Compound  Case  Functional  Remark  Core-level Ru 3d5/2 binding energy (from the Fermi level, calibrated to one measured line) [eV]  Core-level Ru 3d5/2 binding-energy shift (relative to the substrate's own line) [eV]  Initial-state part of the Ru 3d5/2 shift (relative to the substrate's own line) [eV]  Final-state (screening) part of the Ru 3d5/2 shift (relative to the substrate's own line) [eV]
(2×2)-O/Ru(0001) (0.25 ML, hcp hollow)  surface Ru atom (bonded to O and 9 Ru, and to Pt of the adsorbate; 1.1 Å below the adsorbate-free surface's top heavy atom; one of 2 alike) beside the adsorbed product of the step Pt(MeCp)Me3 → Pt(MeCp)Me2* + Me*, adsorbed at a surface density of 0.99 × 10¹⁴ per cm²  r2SCAN ΔSCF on r2SCAN+rVV10 geometries  its lab check passed, but had no case like this; the product may have lower forms  280.20  0.20  0.23  -0.03